Calculated properties

We ran PBEsol on Ge incorporated on the Si sublattice (Ge_Si) (site 1 of 2) in y-Y2Si2O7 (1 out of 8) and found that its computed largest energy gap near the Fermi level is 4.786 eV and its computed energy gap between occupied and unoccupied states is 4.786 eV.

When Sc2Ti2Ge2N [I4/mmm] is calculated with HSE06, the average DOS within approximately ±0.2 eV of the Fermi level is 0.599 states/eV per atom.

When a (100)-oriented surface of In3Al2P5 [C2, No. 5] (9.0 Å slab) is calculated with r2SCAN, the IP is 4.84 eV.

When a neutral N monovacancy (V_N) (site 3 of 3) in Ti8N4O [P-4m2, No. 115] (supercell size: 26 atoms) is calculated with LDA, the average DOS within approximately ±0.4 eV of the Fermi level is 0.654 states/eV per atom.

When a neutral Ga monovacancy (V_Ga) (site 3 of 3) in Sc4PdGa3 [Pmm2, No. 25] (32-atom host supercell, chemical potentials taken from the elemental phases) is calculated with GAM (remark: doubtful: it includes the strain energy of another functional's geometry), the defect formation enthalpy ΔHf is 2.69 eV.

When AlB2 [P6/mmm, No. 191] is calculated with PBEsol, the average DOS within approximately ±0.4 eV of the Fermi level is 0.125 states/eV per atom.

We ran PBEsol on the (10-10) surface of Sc3CoIn [P63/mmc] (5.9 Å film) and found that its average DOS within approximately ±0.2 eV of the Fermi level is 1.410 states/eV per atom.

We ran r2SCAN on a neutral Pd monovacancy (V_Pd) in Y5Pd2Ag [Fmmm, No. 69] (32-atom host supercell, chemical potentials taken from the elemental phases) and found that its defect formation enthalpy ΔHf is 2.61 eV.

When a freestanding sheet of Fe2NiTe2 [Ibam, No. 72] (2-layer-thick film) is calculated with r²SCAN+D3(BJ), the average DOS within approximately ±0.2 eV of the Fermi level is 0.613 states/eV per atom, the spin polarization near EF is -29.99 % and the highest spin moment of any atom is 3.118 μB.

When Mn2SSe2 [R-3m] is calculated with r²SCAN+rVV10, the average DOS within approximately ±0.2 eV of the Fermi level is 0.277 states/eV per atom, the spin polarization near EF is 99.93 %, the Voigt–Reuss–Hill shear modulus is 21.53 GPa, the Young's modulus E in the Hill approximation is 55.27 GPa, the elastic stiffness coefficient c11 is 111.2 GPa and the elastic stiffness coefficient c12 is 37.18 GPa.

When Sc4CSe2S [I-4m2, No. 119] is calculated with LDA, the average volume per atom is 16.9 Å³/atom.

We ran r²SCAN+rVV10 on a sheet of Fe3GeTe2 [P63/mmc] (1 layer) and found that its average DOS within approximately ±0.2 eV of the Fermi level is 0.447 states/eV per atom, its spin polarization near EF is 28.71 % and its highest spin moment of any atom is 2.816 μB.

We ran r²SCAN+SOC on BaAu2GaAl [P4/nmm, No. 129] and found that its average DOS within approximately ±0.2 eV of the Fermi level is 0.533 states/eV per atom.

We ran MACE-MPA-0 (machine-learned potential) on the (10-10) surface of CoAl5 [P-3m1] (4.9 Å film) and found that its surface formation energy is 1.07 J/m^2.

We ran PBEsol on Mg4RhNi [I422, No. 97] and found that its elastic stiffness coefficient c44 is 32.41 GPa, its Voigt-Reuss-Hill Poisson ratio ν_VRH is 0.302, its polycrystalline longitudinal sound velocity is 5.164 km/s, its polycrystalline transverse sound velocity is 2.752 km/s and its Debye temperature from elastic constants is 352.6 K.

When Sn4S4Te3Se [Pm] is calculated with HSE06+D3(BJ) (remark: doubtful: it includes the strain energy of another functional's geometry), the SnSSe–SnSTe mixing energy (Pmc21 endmembers as reference) is 8.961 meV/atom.